{"compound": "ZrPd2Sn", "space_group": "P63/mmc", "method": "HSE06", "volume [Å³ per atom]": 18}
{"compound": "TiNbRu6", "space_group": "P4/mmm", "method": "PET-MAD-S 1.6 (machine-learned potential)", "energy of formation [eV per atom]": -0.2}
{"compound": "BaCaH2O2At2", "space_group": "Cm", "method": "r²SCAN+D3(BJ)", "volume [Å³ per atom]": 25}
{"compound": "InGaB2Sb4", "space_group": "Amm2", "method": "vdW-DF-C09", "calculated band gap [eV]": 0.0}
{"compound": "TiNi5P", "space_group": "P4/mmm", "method": "r²SCAN", "volume [Å³ per atom]": 12}
{"compound": "CaIrRuSi2", "space_group": "I-4m2", "method": "PBEsol+DMFT", "largest lasting moment of a d shell in the paramagnet [μB]": 0.071, "largest instantaneous moment of a d shell [μB]": 1.384, "mass enhancement of the quasiparticles": 1.048}
{"compound": "V3Zn", "space_group": "P4/mmm", "method": "PBEsol", "resistivity times mean free path, ρλ (mean over directions) [10⁻¹⁶ Ω m²]": 8.270, "resistivity times mean free path, ρλ (in the basal plane) [10⁻¹⁶ Ω m²]": 7.224, "resistivity times mean free path, ρλ (along c) [10⁻¹⁶ Ω m²]": 11.64, "Poisson's ratio (Hill average)": 0.352, "longitudinal speed of sound in a polycrystal [km/s]": 5.992, "transverse speed of sound in a polycrystal [km/s]": 2.867}
{"compound": "LiAgZnSiSe4", "space_group": "I-4", "method": "r²SCAN", "calculated smallest direct gap [eV]": 1.739}
{"compound": "AlBN2", "space_group": "Pmn21", "system": "(001) in-plane biaxial strain of -1%", "method": "GLLB-SC", "calculated smallest direct gap [eV]": 7.287}
{"compound": "Sc2MnAuC", "space_group": "P4/mmm", "system": "at 4 GPa", "method": "PBEsol+SOC", "remark": "not the ground state", "calculated band gap [eV]": 0.0}
{"compound": "Co4Zn", "space_group": "I4/m", "method": "PBEsol", "remark": "without LO-TO splitting", "top optical phonon [cm⁻¹]": 273}
{"compound": "Na2YScSe3S", "space_group": "Pm", "method": "r²SCAN+D3(BJ)", "mean electronic relative permittivity": 5.647, "long-wavelength refractive index (mean over directions)": 2.376}
{"compound": "TlSbF6", "space_group": "R-3m", "method": "r²SCAN0", "calculated smallest direct gap [eV]": 6.866}
{"compound": "HfPtCuSi2", "space_group": "I-4m2", "method": "HSE06", "calculated band gap [eV]": 0.0}
{"compound": "Rb3TeF", "space_group": "Pm-3m", "method": "PET-OMAD-S+D3(BJ) (machine-learned potential)", "volume [Å³ per atom]": 31}
{"compound": "InGaAlP3", "space_group": "Cm", "method": "AM05", "mean electron mass [electron masses]": 0.36}